Calculated properties

## interstitial H in non-crystalline In-Ge oxide of metal ratio In:Ge = 5:1, number of atoms: 155, sample index: 3
HSE06 (relaxed in HSE06) results
remark: a learned potential made the glass; the activation energy is too high, to judge by measurements on In-Ga-Zn oxides
long-range Em from the lowest-energy site in the +1 charge state: 1.25 eV

## gaseous SnOF, name: fluorooxotin
binary-encounter-Bethe (BEB) theory on G0W0 levels//ωB97X-D3(BJ) results
remark: not checked against measurements
⟨σ_ion v⟩ for Maxwellian electrons at kT_e = 2 eV: 1e-16 m³/s
⟨σ_ion v⟩ for Maxwellian electrons at kT_e = 3 eV: 1e-15 m³/s
⟨σ_ion v⟩ for Maxwellian electrons at kT_e = 5 eV: 7.3e-15 m³/s
⟨σ_ion v⟩ for Maxwellian electrons at kT_e = 10 eV: 4e-14 m³/s

## antipolar orthorhombic (Pbca) HfO2 with In on 6.25% of the cation sites and compensating vacancies on 1.56% of the O sites, clamped to the polar phase's (111) plane at 0% biaxial strain, in its own lowest orientation, one quasi-random Hf30In2O63 cell
HSE06 on r2SCAN+rVV10 geometries results
remark: not checked against measurements
calculated Eg (counting any defect levels): 5.29 eV

## Mo3Si [Pm-3n], Zr migration by the vacancy mechanism, on Mo's site, paired with a vacancy of Mo
PBEsol on r2SCAN geometries results
remark: the same calculation in r2SCAN missed its lab check
diffusion activation energy at constant vacancy concentration: 3.03 eV

## NbC [Fm-3m], Ge migration by the vacancy mechanism, on Nb's site, paired with a vacancy of Nb
r2SCAN results
Bader charge of Ge in the lowest-energy configuration: 1.39 e
local magnetic moment on Ge in the most stable configuration: 0 μB
defect-induced volume change upon relaxation, lowest-energy state: -3.1 Å^3
shortest Ge-C distance in the lowest-energy state: 2.07 angstrom

## aqueous oxidation of the Si-H bond of SiH2(CH3)-H (a cluster model of hydrogen-rich SiC or SiCO) by HO2⁻, stepwise oxidation mechanism, 3 additional explicit waters, etchant concentration 1 mol/L
r2SCAN-D4/SMD//B3LYP-D4 results
remark: this method missed its lab check
activation free energy at 25 °C (largest rise from the reactants or any earlier minimum): 44.5 kJ mol⁻¹
lg(k/s⁻¹) per bond from Eyring theory at 25 °C and c(etchant) = 1 mol/L: 5.0

## CuAu-type In0.5Ga0.5As, Sb-for-Ga substitution, spin magnetic moments of 0 and 1 μB in charge states +2 and +1, respectively
r2SCAN + one-dimensional multiphonon theory with HSE06 coupling results
remark: other routes probably dominate; such values missed their lab check badly, and real capture can be far faster
direct NMP hole capture cross section, 300 K, charge state +1: 2.1e-17 cm²

## amorphous Zn2SiO4, reaction Si-O + NH3 → Si-NH2 + H-O of one molecule with one Si-O bond, at one 1.6 Å bond picked for a low transition state, with the attacked Si bonded to 4 O, and the leaving O to 1 Si and 1 Zn at an angle of 109° to the bond
r2SCAN+rVV10 results
remark: barely checked against measurements; a learned potential made the glass; other bonds change too; probably about 0.2 eV too low, to judge by coupled cluster on molecules; the search is unsure in glasses with a metal; includes the molecule's move from another atom, where it may react more easily; leaves out any barrier to the bond's final parting
reaction barrier measured from the molecule's most stable state beside the bond: 1.11 eV

## reactant complex of the oxidative addition Rh(Me-amd)(CO) + CH4 → RhH(Me-amd)(CH3)(CO) in the gas phase, singlet; Me-amd: N,N'-dimethylacetamidinate
ωB97X-D3(BJ) results
entropy with respect to the infinitely separated reactants (298 K, 1 bar): -131.0 J/(mol K)
sum of Hirshfeld charges on the atoms of the first reactant: -0.05 e

## YF3(010), reaction YI* + F* + HI(g) → YI2* + HF(g) at a top Y atom (originally bonded to 8 F), 1.66 nm² cell
ωB97M-V//r2SCAN+rVV10 results
remark: not checked against measurements
ΔE_rxn for the ligand-uptake step: 0.12 eV

## amorphous multicomponent oxide with In, Ga and Zn cations in a mole ratio of 2:3:1, O atom (bonded to 1 In and 2 Ga; 3.82 Å from the defect) at an O vacancy (charge +2; the missing O was bonded to 1 In and 2 Ga; nearest metals In at 2.0 Å, Ga at 2.3 Å, Ga at 2.5 Å, Ga at 3.5 Å and Ga at 3.7 Å)
LAK on r2SCAN geometries results
remark: such values missed their lab check; a learned potential made the glass; includes a lasting rearrangement of the glass
¹⁷O NMR quadrupolar coupling parameter C_Q: 4.42 MHz

## amorphous InGaZnO4 (cooled at 270 K/ps), O atom (neighbours Zn at 1.90 Å (which has 4 O), In at 2.00 Å (3 O), In at 2.07 Å (5 O); 3.54 Å from the defect) at an O vacancy holding one H (charge 0; as H on metal; the missing O was bonded to 1 In and 3 Zn; nearest metals Zn at 1.9 Å, Zn at 2.1 Å, Zn at 2.3 Å, In at 2.5 Å and Ga at 3.7 Å)
LAK on r2SCAN geometries results
remark: not checked against measurements; a learned potential made the glass; the structure isn't a minimum in HSE06; this form is never the stable one in HSE06
Fermi contact coupling A_iso of ¹⁷O: -52.9 MHz
¹⁷O hyperfine principal value (smallest in magnitude): -41.5 MHz
principal ¹⁷O HFCC (middle in magnitude): -42.1 MHz
principal ¹⁷O HFCC (largest in magnitude): -75.2 MHz

## Re [P6_3/mmc], bound vacancy–nitrogen pair, N adjacent to 5 Re, relative to the vacancy-free host and N2 gas
RPBE on rescaled r2SCAN geometries results
remark: not checked against measurements
solution energy E_sol excluding zero-point energy: 2.79 eV
solution energy E_sol with r²SCAN ZPE: 2.82 eV

## Ga dangling bond with two As and one O back-bond near the Al2O3/Ga-terminated GaAs(001) interface, 0.8 Å into the GaAs from interface 1, the upper cation-terminated (001) face of GaAs against Al2O3, total charge 0, reaction: among the atoms of Ga-H + H′2, a step that breaks Al-H and H-H and forms Ga-H and H-H
RPBE results
remark: one path at one site in one model; a more direct path may be much lower; the start was held apart, and is no minimum; a doubtful saddle; no saddle lies above both ends; not checked against measurements
barrier for the forward reaction: 0.00 eV

## Co(EtCp) adsorbed on Co/Si-terminated CoSi2(110)
r2SCAN+rVV10//rev-vdW-DF2 results
remark: the same calculation in rev-vdW-DF2 missed its lab check
formation energy (reference species: Co(s), CH4(g), H2(g)): 5.97 eV

## reaction H2* → 2 H* on Al-terminated γ-TiAl(110) precovered with 10.2 CH3 per nm², surface cell area 1.37 nm²
rev-vdW-DF2 results
remark: this method missed its lab check on clean surfaces' barriers; the layer has a lower arrangement that the search missed; the surface itself rearranges; counts from the reactant's rearranged layer; may include a further rebuilding of the surface
Ea,app (from the gas-phase reactant): 1.19 eV
ΔEa,app (covered − clean), with gas-phase reference states: 0.34 eV